Simulation summary

| crystal | system | functional | remark | ¹¹⁵In NQCC (C_Q) [MHz] |
|---|---|---|---|---|
| amorphous InGaZnO4 of low density (4.75 g/cm³) | In atom (bonded to 6 O at 2.05 to 2.42 Å), defect-free, quenched sample 6 | r²SCAN with semicore states | such values missed their lab check, which had only other elements; a learned potential made the glass | 407 |